DFT results

| formula | symmetry | theory | remark | result |
|---|---|---|---|---|
| tetragonal BaTe$_3$ | No. 113 | r²SCAN + spin-orbit coupling | - | valence-band spin splitting 2 meV; valence-band spin-splitting strength α$_v$ 0.10 eV Å; conduction-electron spin splitting 23 meV |
| trigonal EuNiIO$_6$ | No. 149 | r²SCAN | - | europium 5d occupation number per atom 1.0; mean energy of the filled europium 5d states measured from the Fermi level -4.26 eV; europium 4f occupation number per atom 6.3; mean energy of the filled europium 4f states measured from the Fermi level -1.08 eV; nickel 3d occupation number per atom 8.2; mean energy of the filled nickel 3d states measured from the Fermi level -1.74 eV |
| orthorhombic SrMgSn$_2$ | No. 62 | HSE | - | computed band gap 0.00 eV |
| tetragonal YRh$_4$In$_6$ | No. 121 | r²SCAN | - | bare Drude plasma energy 2.67 eV; lowest principal unscreened plasma frequency 2.23 eV; first (lowest) plasmon energy 11.54 eV; Q$_{LSP}$ (−ε′/ε″) at 633 nm 0.28; percentage of solar radiation absorbed by an opaque slab 41 %; VLT (10 nm film) 31 % |
| trigonal Cs$_3$Li$_2$SnI$_9$ | No. 164 | r²SCAN+rVV10 | - | d$_{NN}$(Li–I) 2.65 Å; d$_{NN}$(Sn–I) 2.88 Å; d$_{NN}$(Cs–I) 4.04 Å |
| orthorhombic BeBrCl | No. 46 | r²SCAN+rVV10 | - | a-axis hole mass m$_h$,a 2.8 m_0; hole effective mass along [001] 14 m_0; hole mass along the b-axis 18 m_0 |
| orthorhombic CaMgSnAs$_2$ | No. 36 | r²SCAN+rVV10 | - | Mg quadrupolar coupling magnitude 1.14 MHz; highest Mg NQR frequency 0.301 MHz; electric field gradient V$_{zz}$ at Sn -15.1 ×10²¹ V/m²; Sn-site field-gradient asymmetry parameter 0.20 |
| monoclinic KTlCo$_2$Cl$_6$ | No. 15 | r²SCAN+U+rVV10 | - | band center ε_3d − E$_{VBM}$ of occupied Co states -3.09 eV; chlorine 3p occupation number per atom 5.6; band center ε_3p − E$_{VBM}$ of occupied Cl states -1.96 eV |
| monoclinic CaZnP$_2$O$_7$ | No. 14 | r²SCAN shifted to the HSE06 gap | - | direct absorption onset at α = 1 μm⁻¹ 7.54 eV; computed absorption threshold measured from the band-gap energy 0.87 eV; direct absorption onset at α = 10 μm⁻¹ 8.32 eV; direct absorption coefficient at 589 nm 0.00 per μm; η$_{max}$ of an ideal 0.5 μm thick solar cell (direct transitions only) 0.0 % |
| RbKNa2I4 | P2/m | r²SCAN+rVV10 | - | average Bader volume of Rb 29.0 Å^3; average Bader volume of K 23.0 Å^3; average Bader volume of Na 10.6 Å^3; average Bader volume of I 59.4 Å^3 |
| C7H6N2 | P21 | r²SCAN+rVV10 | - | shear modulus of elasticity 7.6 GPa; modulus of elasticity in tension 19.0 GPa; negative ratio of transverse to axial strain 0.25; density 1.43 g cm⁻³; bulk modulus B 12.5 GPa; A$_U$ 1.5 |
| monoclinic Ag$_2$Au | No. 8 | r²SCAN | - | single-crystal elastic constant C11 167 GPa; single-crystal elastic constant C12 90.4 GPa; single-crystal elastic constant C13 96.3 GPa; single-crystal elastic constant C22 160 GPa; single-crystal elastic constant C23 102 GPa; single-crystal elastic constant C33 153 GPa |
| triclinic Rb$_2$HgZn$_2$Br$_6$ | No. 2 | r²SCAN+rVV10 | - | average Rb Bader charge 0.86 e; average Hg Bader charge -0.02 e; average Zn Bader charge 1.02 e; average Br Bader charge -0.62 e |
| C10H30N4NiO6 | P-1 | r²SCAN+rVV10 | - | average N Bader charge -1.13 e; average H Bader charge 0.21 e; average Ni Bader charge 1.24 e; average C Bader charge 0.47 e; average O Bader charge -1.28 e |
| rhombohedral Rb$_2$LiGaF$_6$ | No. 166 | r²SCAN | - | bulk-to-shear modulus ratio 1.77; speed of longitudinal sound waves 4.37 km s⁻¹; transverse elastic wave velocity v$_t$ 2.48 km s⁻¹; v$_m$ 2.75 km s⁻¹; T$_D$ 340 K; amorphous limit of the lattice thermal conductivity 0.89 W/(m K) |
| Ba2SrGe12O27 | C2 | r²SCAN | - | oxygen 2p occupation number per atom 5.0; band center ε_2p − E$_{VBM}$ of occupied O states -2.18 eV |
| tetragonal Sr$_2$NiH$_5$ | No. 107 | r²SCAN | - | formation energy -0.53 eV/atom |
| monoclinic Bi$_2$MnScO$_6$ | No. 15 | r²SCAN+U | - | electron m* at 3° relative to the c axis 4.0 m_0; b-axis electron effective mass 12 m_0; CB effective mass m$_e$* at 3° from the a* direction 13 m_0 |
| Sc2AgGa3 | P3m1 | r²SCAN | - | electronic DOS at the Fermi energy 0.22 per eV per atom |
| monoclinic InGa$_2$PaBr$_8$ | No. 10 | HSE | - | computed band gap 1.69 eV |
| tetragonal La$_5$SnBi$_4$ | No. 87 | r²SCAN+rVV10 | - | formation energy -1.17 eV/atom |
| rhombohedral MnGaCr$_2$Te$_6$ | No. 146 | r²SCAN+rVV10 | - | saturation magnetization 0.45 T; spin polarisation P(E$_F$) 99 % |
| SrAu2Zn3 | C2/m | r²SCAN | - | reflectivity at 450 nm 71 %; reflectivity at 550 nm 70 %; reflectivity at 633 nm 72 %; reflectivity at 650 nm 73 % |
| monoclinic Mg$_5$CoO$_6$ | No. 12 | r²SCAN+U | - | single-crystal elastic constant C46 -18.2 GPa |
| double perovskite Ba$_2$ErSbO$_6$ | - | r²SCAN | 4f levels left out | first-order pressure coefficient of the electronic gap 79.7 meV/GPa; computed derivative of the band gap with respect to ln V -11.9 eV; computed a$_V$ (lowest direct gap) -11.9 eV; bulk modulus B 149 GPa |
| monoclinic Ag$_2$Mg$_2$TeO$_6$ | No. 12 | r²SCAN | - | shear modulus of elasticity 30.3 GPa; modulus of elasticity in tension 81.1 GPa; negative ratio of transverse to axial strain 0.34; density 5.34 g cm⁻³; bulk modulus B 78.5 GPa; A$_U$ 16 |
| orthorhombic Sc$_2$CoZn | No. 63 | r²SCAN | - | average Bader volume of Sc 11.6 Å^3; average Bader volume of Co 22.7 Å^3; average Bader volume of Zn 22.7 Å^3 |
| monoclinic Li$_2$Cr(CO$_3$)(PO$_4$) | No. 4 | r²SCAN+U | - | computed direct band gap 3.64 eV |
| tetragonal Y$_5$ZnGa$_2$ | No. 140 | r²SCAN | - | yttrium 4d occupation number per atom 2.0; mean energy of the filled yttrium 4d states measured from the Fermi level -1.41 eV; zinc 3d occupation number per atom 9.9; mean energy of the filled zinc 3d states measured from the Fermi level -6.86 eV; gallium 4s occupation number per atom 1.1; mean energy of the filled gallium 4s states measured from the Fermi level -6.41 eV |
| orthorhombic BaPt$_4$B | No. 62 | r²SCAN | - | d$_{NN}$(Pt–B) 2.07 Å; d$_{NN}$(Ba–Pt) 3.18 Å |
| tetragonal CsRb$_2$Au$_3$ | No. 123 | r²SCAN | - | average Bader volume of Cs 35.4 Å^3; average Bader volume of Rb 27.1 Å^3; average Bader volume of Au 41.8 Å^3 |
| orthorhombic Sr$_3$Zn$_9$In$_2$ | No. 71 | r²SCAN | - | energy width ΔE of the hyperbolic window 0.00 eV; mean imaginary dielectric constant ε₂ due to interband transitions at wavelengths of 800 to 2500 nm 50 |